BeCd4Se2S3 (C2) by HSE06 (remark: doubtful: it includes the strain energy of another functional's geometry) → mixing energy relative to BeCd4Se5 and BeCd4S5 in the I-4 structure 4.134 meV/atom